DFT results

formula & space group & case & method & electron affinity (EA) [eV] \\
\hline
Ag3Cu3P2S8 & P1 & (01-1) surface, ending in Ag over S, from the bulk band edges & r2SCAN & 3.8 \\